First-principles data

- (100) BaIrSi₃ surface in I4mm, no. 107: DFT-PBE electron work function 3.46 eV
- MoH₂ (molybdenum dihydride) in Fm-3m, no. 225, (111) facet: r²SCAN+rVV10 electron work function 4.49 eV
- (112) ZrGa surface in I4₁/amd, no. 141: DFT (r2SCAN) electron work function 4.31 eV
- Zr2ReNi in Fm-3m, (110) surface: r²SCAN+rVV10 electron work function 4.20 eV
- (201) NbRuB surface in Pmma, no. 51: DFT (r2SCAN) electron work function 4.46 eV
- (310) Ca₃Ir surface in Pm-3m, no. 221: DFT-PBE electron work function 2.86 eV
- (111) Y₂Ni₂Pb surface in Cmmm, no. 65, NSP calculation: r²SCAN+rVV10 electron work function 3.74 eV
- (001) CsSrRh₄Ge₄ surface in P4/mmm, no. 123: DFT (r2SCAN) electron work function 0.74 eV
- (110) Ba₂Sb surface in I4/mmm, no. 139: r²SCAN+rVV10 electron work function 1.97 eV
- (110) SrGa₄ surface in I4/mmm, no. 139: DFT-PBE electron work function 3.59 eV
- ThOs in Pm-3m, (211) surface: DFT-PBE electron work function 3.03 eV
- (112) BaPd₂As₂ surface in I4/mmm, no. 139: DFT (r2SCAN) electron work function 3.72 eV
- (001) BaIrBe surface in P4/nmm, no. 129: r²SCAN+rVV10 electron work function 2.24 eV
- (001) CaThIr surface in Pnma, no. 62: r²SCAN+rVV10 electron work function 2.91 eV
- (001) Ba₂PdH surface in I4₁/amd, no. 141: DFT (r2SCAN) electron work function 2.10 eV
- (100) rock-salt yttrium bismuthide surface in Fm-3m, no. 225: r²SCAN+rVV10 electron work function 4.00 eV
- (001) Na₂Pd₂Ag surface in Immm, no. 71: DFT (r2SCAN) electron work function 2.44 eV
- (10-12) BaCuP surface in P6₃/mmc, no. 194: r²SCAN+rVV10 electron work function 2.68 eV
- (001) Ba₅Si₃ surface in I4/mcm, no. 140: r²SCAN+rVV10 electron work function 3.09 eV
- (0001) KAc₄AsTe₄ surface in R-3m, no. 166: DFT (r2SCAN) electron work function 0.88 eV
- Heusler Ru2TaGa in Fm-3m, (110) surface: DFT (r2SCAN) electron work function 4.56 eV
- (100) Ba₂Ir surface in P4₂/mnm, no. 136: DFT-PBE electron work function 1.92 eV
- (10-11) Pt₂AuCd surface in R-3m, no. 166: DFT-PBE electron work function 4.72 eV
- (110) Hf₂ReAl surface in Fm-3m, no. 225: r²SCAN+rVV10 electron work function 4.53 eV
- (100) ZrTeSe surface in F-43m, no. 216: r²SCAN+rVV10 electron work function 5.34 eV
- (001) ThCoSi surface in P4/nmm, no. 129: r²SCAN+rVV10 electron work function 2.59 eV
- (011) OsIr surface in Pmma, no. 51: DFT (r2SCAN) electron work function 5.34 eV
- (110) Pa₃Te surface in Pm-3m, no. 221: DFT-PBE electron work function 3.32 eV
- (001) BaIr₄Al₄ surface in P4/nmm, no. 129: DFT (r2SCAN) electron work function 1.85 eV
- (001) RaNi₂Si₂ surface in Cmcm, no. 63, NSP calculation: r²SCAN+rVV10 electron work function 1.79 eV
- LiPtInSn in F-43m, (110) surface: r²SCAN+rVV10 electron work function 3.62 eV
- (100) pyrite-type nickel disulfide surface in Pa-3, no. 205, NSP calculation: DFT-PBE electron work function 4.97 eV